Calculated properties

With hybrid DFT (HSE06), we obtain for CdIn3AsTe4 (P1) a smallest HSE06 direct gap between the first and second conduction bands near the band edge (up to 5 eV) of 2.06 eV.